Simulation summary

Formula; Space group; Method; Remark; Mixing energy relative to HfS and FeS in the P63/mmc structure [meV atom⁻¹]
trigonal HfFe5S6; P-31m, No. 162; AM05+SOC; "not the ground state; doubtful: it includes the strain energy of another functional's geometry"; 44.92
trigonal Hf5FeS6; P-31m, No. 162; PET-OMat-S (machine-learned potential); "not the ground state; doubtful: the cell and its end members may not have kept one structure"; 30.74